- La4Cu3Zn in P4/mmm, at 8 GPa: PET-OMat-S (machine-learned potential) atomic volume 22.0 Å³/atom